DFT results

At the PBE level, Ca2Li2Mg2O5 in P-3m1, no. 164 (remark: doubtful) shows a hole effective mass m_h* harmonically averaged over directions of 0.996 m_e.